{"formula": "Tl2Pd3SeS", "sg": "R3m", "xc": "BEEF-vdW", "density of states within about 0.2 eV of the Fermi level [states/eV per atom]": 0.672}
{"formula": "V2WTaSe8", "sg": "Imm2", "case": "NM calculation", "xc": "r²SCAN", "remark": "doubtful: it includes the strain energy of another functional's geometry", "energy relative to the ferromagnetic start [meV per V atom]": 211.3}